Ba3AgSbO6 (space group R-3c), ion: Mn4+ by r2SCAN+U, scaled to measurement => Mn⁴⁺ ²E line position calculated with r²SCAN+U 1.82 eV
TiNb₄Ge₃ (space group I4/mcm, #140) by r²SCAN => formation energy from the elements -0.6 eV atom⁻¹